Computed values

Q: What does DFT (PBEsol) give for the band of the rock of NH2 bonded to Hf and Si (2 modes per cell) at the reacting site after the step N-H* + Hf(NEtMe)4 → N-Hf(NEtMe)3* + HNEtMe on (101) surface of α-cristobalite SiO2 with 4.9 NH2 groups per nm² (computational cell 1.6 nm² in area) (remark: not checked against measurements; one of several forms of this termination; the product may have lower forms; less sure, as it couples to atoms that were held)?
A: The infrared intensity (per cell, field normal to the surface) is 12 km/mol.

Task: estimate the scalar-relativistic LDA result for an isolated pair of neutral Mg and Bi atoms (lowest electronic state found, head-on collision, by centre-of-mass energy) (remark: not checked against measurements).
Answer: distance of closest approach (at 300 eV) 0.815 Å, distance of closest approach (at 1000 eV) 0.569 Å and distance of closest approach (at 3000 eV) 0.3935 Å

Q: What does PBEsol (partly with r2SCAN force constants) + T-matrix and Boltzmann transport give for a substitutional potassium impurity at the magnesium site (K_Mg) in B1 magnesium oxide (q = -1, n_def = 1 × 10²⁰ cm⁻³, no scattering by free carriers) (remark: the same calculation in r2SCAN missed its lab check on dopants that give free carriers; the defect's scattering is probably a little low)?
A: The lattice thermal conductivity at 300 K (free paths limited by boundaries to 20 nm) is 16.7 W/(m K), the lattice thermal conductivity at 300 K (free paths limited by boundaries to 100 nm) is 26.1 W/(m K) and the lattice thermal conductivity at 300 K (free paths limited by boundaries to 1000 nm) is 34.9 W/(m K).

Task: estimate the HSE06 on r2SCAN geometries result for an In atom (bonded to 5 O; 4.00 Å from the defect) at an O vacancy holding one H (charge +1; as H on metal; the missing O was bonded to 1 Ga and 2 Zn; nearest metals Zn at 2.1 Å, Ga at 2.2 Å, Zn at 2.5 Å, Zn at 3.3 Å and Ga at 3.8 Å) in InGaZnO4 (amorphous, low density, 5.53 g/cm³) (remark: such values missed their lab check, which had only other elements; a learned potential made the glass; includes a lasting rearrangement of the glass).
Answer: quadrupole coupling C_Q of ¹¹⁵In -268 MHz

Task: estimate the PBEsol + spin-orbit coupling + Boltzmann transport result for I4/mmm Pt2Si(112) with one adsorbed O atom per cell (surface cell area 137 Å²) (remark: the same calculation in r2SCAN missed its lab check on pure metals).
Answer: diffuseness 1 - p of electron scattering (share of drift momentum lost, 0 if specular) 0.833, added resistivity times thickness per surface of a thick film (averaged over current directions) 25.93 μΩ cm nm, added resistivity times thickness per surface of a thick film (current along [11-1]) 21.63 μΩ cm nm, added resistivity times thickness per surface of a thick film (current along [1-10]) 30.24 μΩ cm nm, diffuse-scattering cross-section per defect 2.7 Å² and rise in resistivity times thickness over the clean surface's, scaled to one defect per nm² 0.83 μΩ cm nm

Task: estimate the ωB97M-V//ωB97X-D3(BJ) result for the gas-phase dissociation ReO2(NMe2)⁻ → ReO2⁻ + NMe2 (remark: not checked against measurements).
Answer: dissociation energy at 0 K 3.25 eV

Q: What does RPBE//r2SCAN+rVV10 give for the etch step *AuBr + *Br → AuBr2(g) (the Au is an adatom, and takes Br from the terrace) on Au(111) with 3.4×10¹⁴ cm⁻² Br adsorbed on the terrace (periodic surface cell, 1.16 nm² in area) (remark: not checked against measurements)?
A: The reaction energy (to the adsorbed products, before desorption) is -0.63 eV.

Q: What does ωB97M-V//ωB97X-D3(BJ) give for the gas-phase dissociative ionization e⁻ + AlBr3(PMe3) → AlBr2(PMe3)⁺ + Br + 2 e⁻ (remark: not checked against measurements)?
A: The thermochemical threshold energy at 0 K is 10.10 eV.